NbCo3 (space group R-3m), (0001) surface plane, thickness t = 20.5 Å by GGA-PBEsol => surface energy 2.88 J/m²
A-type yttria by HISS => calculated band gap 6.55 eV; vs measured: Y2O3 (Ia-3): band gap 5.6 eV (approximate)
hexagonal gallium telluride (space group P63/mmc), point defect Rh_Te, on 1 of 16 sublattice sites by LDA (remark: doubtful: it includes the strain energy of another functional's geometry) => substitution energy 2.21 eV
WCoGe2Si2 (space group P4/mmm), neutral point defect W_Ge, relative to the pure elements, supercell of 24 atoms by HSE (remark: doubtful: it includes the strain energy of another functional's geometry) => formation energy 1.67 eV